Computed values

Formula  Space group  System  Method  Result  lab value
Pt4PdCu7  P-3m1  Mn_{Cu} (site 1 of 4), doped with 14.3% manganese  PBEsol+DMFT  largest long-lived d-shell local moment in the paramagnetic state 3.714 Bohr magnetons; maximum instantaneous local moment of a d shell 3.845 Bohr magnetons  -
GaAs  P42/mnm  (100) surface, 13.8 Å film  r2SCAN+D3(BJ)  surface energy per unit area 0.59 J m-2  GaAs (F-43m): surface energy = 0.76 J/m² ((110) face, fracture surface energy)